First-principles data

Nb2O2F3 (C2/c), (001) surface, 5.4 Å film by r2SCAN+rVV10 → surface energy 1.39 J/m2
AlAsO₄ (Cmmm, #65), (100) facet, 6.0 Å slab by vdW-DF-cx (remark: doubtful: it includes the strain energy of another functional's geometry) → surface energy 2.17 J/m2
lithium strontium phosphide LiSrP (P-6m2, #187), (11-20) facet, 6.4 Å slab by r2SCAN → surface energy 0.99 J/m2
yttrium nickel bromide Y₆NiBr₁₀ (P-1, #2), (010) facet, 8.1 Å slab by LDA (remark: doubtful: it includes the strain energy of another functional's geometry) → surface energy 0.16 J/m2
Ta-Nb-Mo compound Ta₂NbMo₅ (I4/mmm, #139), (100) facet, 6.7 Å slab by HSE06 (remark: doubtful: it includes the strain energy of another functional's geometry) → surface energy 3.24 J/m2
Y-Pt-Sn compound YPtSn (P-62m, #189), (10-10) facet, 19.3 Å slab by SOGGA (remark: doubtful: it includes the strain energy of another functional's geometry) → surface energy 1.53 J/m2
copper phosphide Cu₈P (I4/mmm, #139), (100) facet, 7.6 Å slab by r2SCAN → surface energy 1.50 J/m2
ScSeS (P-1, #2), (100) facet, 7.4 Å slab by r2SCAN+SOC (remark: doubtful: it includes the strain energy of another functional's geometry) → surface energy 0.69 J/m2